DFT results

Pd(110)/wz-Al₀.₆₇Sc₀.₃₃N(0001)/Pd(110) heterostructure under short-circuit conditions, 8 cation planes thick, ordered alloy with zigzag chains of the rarer cation, fcc Pd strained to fit the film, abrupt single-domain model, at the interface that the polarization points away from by r2SCAN+rVV10 (remark: not checked against measurements; the electrode is strained by up to 5.6%; an electrode reconstructed) => distance between the film's outermost cation plane and the first electrode plane 2.40 angstrom, buckling Δz of the first electrode plane 0.46 angstrom, QTAIM charge per unit area on the closer half of the electrode 0.76 e/nm², mean QTAIM charge of the outermost N atoms in the film -1.87 e, largest outward offset of the film's N from its terminal cation layer 0.62 angstrom
Si-H cleavage, SiH(GeH₃)₂-H cluster for SiGe, water assisted by NH₃, aqueous, 3 further explicit waters, etchant at 1 mol/L, associative path by ωB97M-V/C-PCM//B3LYP-D4 (remark: this method missed its lab check) => Gibbs energy change ΔG for forming the prereaction complex from the separated reactants at 25 °C 42.4 kJ mol⁻¹, G(TS1) − G(separated reactants) for Si–O bond formation with H transfer at 25 °C 79.6 kJ mol⁻¹, ΔG of the first intermediate (adduct) vs. separated reactants at 25 °C 64.1 kJ mol⁻¹, G_rel of intermediate 2 after bond scission and attachment of a new group to the center (25 °C, reference: separated reactants) 108.3 kJ mol⁻¹, relative Gibbs energy of the post-reaction complex (25 °C, separated reactants as zero) -24.5 kJ mol⁻¹
ordered AlSb₀.₅As₀.₅ [P4̄m2, #115], Cu substitutional on Al (CuAl), an ordered alloy by HSE (remark: this method missed its lab check on levels) => zero-phonon line energy E_ZPL for capture of an electron by the defect with charge -1 0.37 eV, relaxation energy E_rel (electron capture, initial charge -1) 0.16 eV, mean energy of the phonons coupled to electron capture by a center of charge -1 33 meV, lower-bound Huang-Rhys factor for capture of an electron by the defect with charge -1 4.8, classical CC-diagram barrier to nonradiative electron trapping by a defect of charge -1 0.07 eV
otherwise H-terminated Si(110), reaction CH3* + H* → CH4(g) (recombinative desorption) at two top atoms that face each other across a trough (Ge-CH3 and Ge-H), 1.25 nm² cell by r2SCAN+rVV10 => ZPE correction to E_a (initial state of the path as reference) -0.11 eV